{"formula": "OH-covered a-Ta2O5 with 4.7 OH nm⁻²", "case": "reaction O-H* + O-Ti(OiPr)3* → (O)2Ti(OiPr)2* + iPrOH (later ligand exchange; following O-H* + Ti(OiPr)4 → O-Ti(OiPr)3* + iPrOH; the grafted Ti is bonded to two O and one OH of the surface), 1.27 nm² cell", "xc": "rev-vdW-DF2//r²SCAN+rVV10", "remark": "r2SCAN+rVV10 missed its lab check on barriers; one patch of a glass that a learned potential made; the path ends above the lowest product, and the step's own rise may be far lower", "overall barrier (largest rise from any state to a later one, desorption included) [eV]": 1.70}
{"formula": "YF3(010)", "case": "ligand transfer F* + Sn(acac)2 → acac* + SnF(acac), which hands acac to a top Y atom (originally bonded to 8 F), 1.66 nm² cell", "xc": "HSE06-D3(BJ)//r²SCAN+rVV10", "remark": "r2SCAN+rVV10 missed its lab check on barriers; a lower path may exist; a more strongly bound state lies off this path", "overall barrier (largest rise from any state to a later one, desorption included) [eV]": 1.30}
{"formula": "InF3(01-12)", "case": "ligand transfer F* + Zn(CH3)2 → CH3* + ZnF(CH3), which hands CH3 to a top In atom (originally bonded to 6 F), 1.17 nm² cell", "xc": "rev-vdW-DF2//r²SCAN+rVV10", "remark": "r2SCAN+rVV10 missed its lab check on barriers; a barrierless path may exist; a lower path may exist; the product has a lower form; the saddle may be that of another motion", "overall barrier (largest rise from any state to a later one, desorption included) [eV]": 1.79}
{"formula": "hydroxylated alpha-Al2O3 (0001) surface with 15.3 bridging OH groups per square nanometre", "case": "reaction O-H* + SiMe3(OMe) → O-SiMe3* + MeOH (first ligand exchange), 1.37 nm² cell", "xc": "RPBE//r²SCAN+rVV10", "remark": "r2SCAN+rVV10 missed its lab check on barriers; the path ends above the lowest product, and the step's own rise may be far lower", "overall barrier (largest rise from any state to a later one, desorption included) [eV]": 2.23}
{"formula": "inward O diffusion at Ru(0001)", "case": "the most weakly bound atom of an adsorbed layer of 15.7 O atoms/nm² (9 per cell), with the others left on the surface, from its most stable site up to 2.15 Å deep to that 2.15 to 4.3 Å deep", "xc": "rev-vdW-DF2", "remark": "not checked against measurements", "overall barrier (without zero-point energy) [eV]": 1.69, "zero-point correction to the barrier [eV]": -0.03, "rate prefactor (300 °C) [s⁻¹]": 8.4e+12}
{"formula": "outward diffusion of N at the Al-terminated NiAl(100) surface", "case": "1.5 N atoms/nm², from its most stable site up to 2.15 Å deep to that on the surface", "xc": "BEEF-vdW on rescaled rev-vdW-DF2 geometries", "remark": "not checked against measurements", "overall barrier (without zero-point energy) [eV]": 0.27}
{"formula": "hydroxylated anatase TiO2(001) with 4.7×10¹⁴ cm⁻² terminal OH groups", "case": "reaction O-H* + MgCp2 → O-Mg(C5H5)* + CpH (first ligand exchange), 1.28 nm² cell", "xc": "r²SCAN+rVV10", "remark": "this method missed its lab check on barriers; the path ends above the lowest product, and the step's own rise may be far lower", "overall barrier (largest rise from any state to a later one, desorption included) [eV]": 0.48}
{"formula": "outward O diffusion at CoSi(100) (Co/Si termination)", "case": "the most weakly bound atom of an adsorbed layer of 10.3 O atoms/nm² (8 per cell), with the others left on the surface, from its most stable site up to 2.15 Å deep to that on the surface", "xc": "rev-vdW-DF2", "remark": "not checked against measurements; the highest saddle may be that of a move along the surface; the saddle leads to a state with another adatom moved", "overall barrier (without zero-point energy) [eV]": 0.25, "zero-point correction to the barrier [eV]": -0.04, "rate prefactor (300 °C) [s⁻¹]": 1.1e+13}
{"formula": "(010) surface of fluorinated β-Ga2O3, 11.6 F atoms/nm²", "case": "ligand transfer F* + SiBr4 → Br* + SiFBr3, which hands Br to a top Ga atom (originally bonded to 3 F and 2 O), 1.37 nm² cell", "xc": "HSE06-D3(BJ)//r²SCAN+rVV10", "remark": "r2SCAN+rVV10 missed its lab check on barriers; a more strongly bound state lies off this path; the saddle covers only part of the step; the surface is metastable, as it has a lower form", "overall barrier (largest rise from any state to a later one, desorption included) [eV]": 0.71}
{"formula": "hydroxylated α-cristobalite SiO2(101) with 4.9 single silanols per nm²", "case": "reaction O-Sb(OEt)2* + Te(SiMe3)2 → O-Sb(OEt)(Te(SiMe3))* + SiMe3(OEt) (ligand swap with a co-reactant; following O-H* + Sb(OEt)3 → O-Sb(OEt)2* + EtOH; the grafted Sb is bonded to one O of the surface), 1.63 nm² cell", "xc": "ωB97M-V//r²SCAN+rVV10", "remark": "not checked against measurements; includes a rearrangement after desorption", "overall barrier (largest rise from any state to a later one, desorption included) [eV]": 0.95}
{"formula": "outward diffusion of N at the Mo(100) surface", "case": "the most weakly bound atom of an adsorbed layer of 5.0 N atoms/nm² (4 per cell), with the others left on the surface, from its most stable site up to 2.15 Å deep to that on the surface", "xc": "rev-vdW-DF2", "remark": "not checked against measurements", "overall barrier (without zero-point energy) [eV]": 0.14, "zero-point correction to the barrier [eV]": -0.02, "rate prefactor (300 °C) [s⁻¹]": 7.1e+12}
{"formula": "inward diffusion of O at the stepped Ir(211) surface", "case": "the most weakly bound atom of an adsorbed layer of 5.5 O atoms/nm² (4 per cell), with the others left on the surface, from its most stable site on the surface to that up to 2.15 Å deep", "xc": "BEEF-vdW on rescaled rev-vdW-DF2 geometries", "remark": "not checked against measurements; the highest saddle may be that of a move along the surface; the saddle leads to a state with a displaced host atom", "overall barrier (without zero-point energy) [eV]": 2.03}
{"formula": "inward diffusion of N at the Si/Ti-terminated C54-TiSi2(131) surface", "case": "axes a < b < c, the most weakly bound atom of an adsorbed layer of 5.4 N atoms/nm² (4 per cell), with the others left on the surface, from its most stable site on the surface to that up to 2.15 Å deep", "xc": "rev-vdW-DF2", "remark": "not checked against measurements; a lower route may have been missed", "overall barrier (without zero-point energy) [eV]": 0.99, "zero-point correction to the barrier [eV]": -0.03, "rate prefactor (300 °C) [s⁻¹]": 8.2e+12}
{"formula": "outward diffusion of F at the Al-terminated θ-CuAl2(001) surface", "case": "the most weakly bound atom of an adsorbed layer of 5.5 F atoms/nm² (4 per cell), with the others left on the surface, from its most stable site up to 2.15 Å deep to that on the surface", "xc": "BEEF-vdW on rescaled rev-vdW-DF2 geometries", "remark": "not checked against measurements; the saddle leads to a state with another adatom moved", "overall barrier (without zero-point energy) [eV]": 0.47}
{"formula": "6-fold site of α-AlF3(01-12)", "case": "ligand transfer F* + AlCl(CH3)2 → CH3* + AlFCl(CH3), which hands CH3 to a top Al atom (originally bonded to 6 F; already with 1 CH3 in place of as many F), 1.92 nm² cell", "xc": "ωB97M-V//r²SCAN+rVV10", "remark": "r2SCAN+rVV10 missed its lab check on barriers; a lower path may exist; the product has a lower form", "overall barrier (largest rise from any state to a later one, desorption included) [eV]": 4.26}
{"formula": "outward fluorine transport at the (110)-oriented rhodium surface", "case": "1.6 F atoms/nm², from its most stable site 2.15 to 4.3 Å deep to that up to 2.15 Å deep", "xc": "RPBE on rescaled rev-vdW-DF2 geometries", "remark": "not checked against measurements", "overall barrier (without zero-point energy) [eV]": 0.03}
{"formula": "hydroxylated monoclinic HfO2(-111), with 2.3 terminal OH and 2.3 bridging OH per nm²", "case": "reaction O-H* + Fe(iPr-amd)2 → O-Fe(iPr-amd)* + HiPr-amd (first ligand exchange; iPr-amd = N,N'-diisopropylacetamidinato), 1.31 nm² cell", "xc": "r²SCAN+rVV10", "remark": "this method missed its lab check on barriers", "overall barrier (largest rise from any state to a later one, desorption included) [eV]": 1.30}
{"formula": "outward O diffusion at Ti5Si3(0001) (Si/Ti termination)", "case": "the most weakly bound atom of an adsorbed layer of 10.4 O atoms/nm² (5 per cell), with the others left on the surface, from its most stable site 2.15 to 4.3 Å deep to that up to 2.15 Å deep", "xc": "rev-vdW-DF2", "remark": "not checked against measurements", "overall barrier (without zero-point energy) [eV]": 2.69, "zero-point correction to the barrier [eV]": -0.01, "rate prefactor (300 °C) [s⁻¹]": 5.7e+12}
{"formula": "hydroxylated cubic bixbyite In2O3(111) with 3.4 bridging OH groups per nm²", "case": "reaction OH* + AcOH → OAc* + H2O (surface group's replacement), 1.78 nm² cell", "xc": "HSE06-D3(BJ)//r²SCAN+rVV10", "remark": "not checked against measurements; no saddle was found; the barrier from the intact adsorbed state is unknown; the product isn't quite the equation's", "overall barrier (largest rise from any state to a later one, desorption included) [eV]": 0.69}
{"formula": "outward diffusion of S at the ferromagnetic Ni(100) surface", "case": "1.8 S atoms/nm², from its most stable site 2.15 to 4.3 Å deep to that on the surface", "xc": "BEEF-vdW on rescaled rev-vdW-DF2 geometries", "remark": "not checked against measurements; a host atom moved far off its site; the saddle leads to a state with a displaced host atom", "overall barrier (without zero-point energy) [eV]": 0.00}
{"formula": "outward hydrogen transport at the (111)-oriented platinum surface", "case": "the most weakly bound atom of an adsorbed layer of 10.6 H atoms/nm² (5 per cell), with the others left on the surface, from its most stable site up to 2.15 Å deep to that on the surface", "xc": "r²SCAN+rVV10 on rescaled rev-vdW-DF2 geometries", "remark": "not checked against measurements", "overall barrier (without zero-point energy) [eV]": 0.16}
{"formula": "diffusion of subsurface F toward the Si-terminated PtSi(011) surface", "case": "axes b < a < c, the most weakly bound atom of an adsorbed layer of 5.1 F atoms/nm² (4 per cell), with the others left on the surface, from its most stable site 2.37 to 4.73 Å deep to that up to 2.37 Å deep", "xc": "BEEF-vdW on rescaled rev-vdW-DF2 geometries", "remark": "not checked against measurements", "overall barrier (without zero-point energy) [eV]": 1.32}
{"formula": "C diffusing inward at the Si-terminated MnP-type RhSi(011) surface", "case": "axes b < a < c, 1.3 C atoms/nm², from its most stable site up to 2.15 Å deep to that 2.15 to 4.3 Å deep", "xc": "r²SCAN+rVV10 on rescaled rev-vdW-DF2 geometries", "remark": "not checked against measurements", "overall barrier (without zero-point energy) [eV]": 1.31}
{"formula": "hydroxylated monoclinic ZrO2(001), with 7.5 bridging OH per nm²", "case": "reaction O-H* + O-Ta(NMe2)4* → (O)2Ta(NMe2)3* + HNMe2 (later ligand exchange; following O-H* + Ta(NMe2)5 → O-Ta(NMe2)4* + HNMe2; the grafted Ta is bonded to two O of the surface), 1.07 nm² cell", "xc": "RPBE//r²SCAN+rVV10", "remark": "r2SCAN+rVV10 missed its lab check on barriers; other bonds change too", "overall barrier (largest rise from any state to a later one, desorption included) [eV]": 0.00}
{"formula": "TiN(111), with a full layer of NH in the places of the next N", "case": "reaction N-H* + TiI4 → N-TiI3* + HI (first ligand exchange), 0.93 nm² cell", "xc": "rev-vdW-DF2//r²SCAN+rVV10", "remark": "r2SCAN+rVV10 missed its lab check on barriers; a higher saddle may lie on the way; crowded by its periodic images; no saddle was found; the path ends above the lowest product, and the step's own rise may be far lower", "overall barrier (largest rise from any state to a later one, desorption included) [eV]": 1.07}